With DFT (r2SCAN), we obtain for the (011) surface of Ga3AlN4 (space group Pm) (ending in GaAlN2 over Ga2N2, from the bulk band edges) an electron affinity of 3.1 eV.
With DFT (r2SCAN), we obtain for the (11-1) surface of Ca7NbSi4O17F (space group Pc) (ending in half a plane of O over Ca, from the bulk band edges) an electron affinity of 1.9 eV.
Calculations on the (10-1) face of monoclinic Ca2Al2SiO7 (space group P2_1, #4) (O-terminated, with AlO beneath, from the bulk band edges) with hybrid DFT (HSE06) yield an electron affinity of 1.6 eV.
With hybrid DFT (HSE06), we obtain for the (100) surface of CoSi3P3 (space group P21) (ending in half a plane of Si over 2 P, Si and Si, from the bulk band edges) an electron affinity of 3.8 eV.
Calculations on the (10-14) face of rhombohedral MgTi2(PO4)3 (space group R-3c, #167) (O-terminated, with TiO beneath, from the bulk band edges) with DFT (r2SCAN) yield an electron affinity of 4.3 eV.
With DFT (r2SCAN), we obtain for the (311) surface of CaIn2O4 (space group Fd-3m) (ending in half a plane of In over 3 O, from the bulk band edges) an electron affinity of 3.2 eV.
With hybrid DFT (HSE06), we obtain for the (001) surface of AlTaO4 (space group Pbcn) (ending in 2 O over AlTa, from the bulk band edges) an electron affinity of 3.9 eV.
With hybrid DFT (HSE06), we obtain for the (110) face of monoclinic Al(OH)2Br·2H2O (space group C2/c, #15) (H-terminated, with Br beneath, from the bulk band edges) an electron affinity of 2.1 eV.
Calculations on the (10-1) face of monoclinic CaGe2O5 (terminated by half a layer of GeO2, with O beneath, from the bulk band edges) with hybrid DFT (HSE06) yield an electron affinity of 3.4 eV.
With hybrid DFT (HSE06), we obtain for the (0001) face of rhombohedral SiP (space group R-3m, #166) (P-terminated, with Si beneath, from the bulk band edges) an electron affinity of 4.2 eV.
With hybrid DFT (HSE06), we obtain for the (110) surface of double perovskite Ba2MnWO6 (space group Fm-3m) (ending in 2 O over Ba2MnWO2, from the bulk band edges) an electron affinity of 2.6 eV.
With hybrid DFT (HSE06), we obtain for the (010) surface of SrZrO3 (space group Cmcm) (ending in O over Zr2O2, from the bulk band edges) an electron affinity of 1.4 eV.
Calculations on the (110) face of cubic YCu7O12 (space group Im-3, #204) (terminated by half a layer of O, with 2 O and O beneath, from the bulk band edges) with DFT (r2SCAN) yield an electron affinity of 6.1 eV.
Calculations on the (11-20) surface of 2H-AgCoO2 (space group P63/mmc) (ending in AgCoO2 over AgCoO2, from the bulk band edges) with r2SCAN+U yield an electron affinity of 3.8 eV.
Calculations on the (101) face of tetragonal Ga2TeSe2 (space group I4_1md, #109) (terminated by half a layer of Ga, with Te beneath, from the bulk band edges) with r2SCAN+rVV10 yield an electron affinity of 3.7 eV.
With r2SCAN+rVV10, we obtain for the (100) face of laurionite-type Ba(OH)I (I-terminated, with O beneath, from the bulk band edges) an electron affinity of 2.2 eV.
Calculations on the (10-10) face of trigonal LaCoSeO6 (space group P312, #149) (Co-terminated, with 2 O beneath, from the bulk band edges) with hybrid DFT (HSE06) yield an electron affinity of 3.2 eV.
Calculations on the (010) face of orthorhombic PbS (space group Cmcm, #63) (Pb-terminated, with S beneath, from the bulk band edges) with hybrid DFT (HSE06) yield an electron affinity of 3.0 eV. Experiment gives PbS (Fm-3m) an electron affinity of 4.6 eV (300 K).
With r2SCAN+rVV10, we obtain for the (100) surface of K2MoOCl5 (space group Pnma) (ending in half a plane of O2Cl2 over Mo, 2 Cl, 2 K, Cl, 2 Cl, Cl, 2 K, 2 Cl, Mo and O2Cl2, from the bulk band edges) an electron affinity of 4.7 eV.
With DFT (r2SCAN), we obtain for the (111) face of orthorhombic Mg2(BO3)F (space group Pnma, #62) (Mg-terminated, with OF beneath, from the bulk band edges) an electron affinity of 0.2 eV.
Calculations on the (01-12) face of rhombohedral ScAl(BO3)2 (space group R-3, #148) (BO-terminated, with 2 O beneath, from the bulk band edges) with hybrid DFT (HSE06) yield an electron affinity of 2.8 eV.
With hybrid DFT (HSE06), we obtain for the (110) face of tetragonal Mg2HgZnS4 (space group I-42m, #121) (S-terminated, with 2 Mg beneath, from the bulk band edges) an electron affinity of 3.8 eV.
With r2SCAN+rVV10, we obtain for the (11-1) face of monoclinic K3Ta2S11 (space group C2/c, #15) (KS-terminated, with KS and S beneath, from the bulk band edges) an electron affinity of 2.9 eV.
With hybrid DFT (HSE06), we obtain for the (10-10) face of trigonal CaZn7O8 (space group P3m1, #156) (CaZnO2-terminated, with Zn2O2 beneath, from the bulk band edges) an electron affinity of 2.2 eV.
With DFT (r2SCAN), we obtain for the (02-21) face of rhombohedral BaGe7P12 (space group R-3, #148) (P-terminated, with Ge beneath, from the bulk band edges) an electron affinity of 3.9 eV.
With hybrid DFT (HSE06), we obtain for the (21-1) face of monoclinic La3Y13O24 (space group C2, #5) (terminated by 3 O, with 6 O beneath, from the bulk band edges) an electron affinity of 1.2 eV.
With hybrid DFT (HSE06), we obtain for the (110) face of monoclinic Sr3WO6 (space group C2/m, #12) (terminated by half a layer of Sr, with O beneath, from the bulk band edges) an electron affinity of 0.0 eV.
Calculations on the (100) surface of BaIn2P2 (space group P21/m) (ending in In over P, from the bulk band edges) with r2SCAN+rVV10 yield an electron affinity of 3.9 eV.
Calculations on the (10-11) face of rhombohedral ScCrN2 (space group R-3m, #166) (terminated by half a layer of Cr, with N beneath, from the bulk band edges) with hybrid DFT (HSE06) yield an electron affinity of 2.3 eV.
Calculations on the (100) face of orthorhombic Lu2Cu2O5 (space group Pna2_1, #33) (terminated by half a layer of O, with Cu, Lu, half a layer of O, O, 2 O, Lu, Cu, Cu, Lu, 2 O, O, 2 O, Lu, Cu, Cu, Lu, 2 O, O, 2 O, Lu, Cu, Cu, Lu, 2 O and O beneath, from the bulk band edges) with DFT (r2SCAN) yield an electron affinity of 4.3 eV.
With r2SCAN+U, we obtain for the (100) surface of SrCrF6 (space group C2/m) (ending in F over 2 F, from the bulk band edges) an electron affinity of 7.1 eV.
With hybrid DFT (HSE06), we obtain for the (110) face of monoclinic Y2(CN2)3 (space group C2/m, #12) (CN2-terminated, with Y beneath, from the bulk band edges) an electron affinity of 2.9 eV.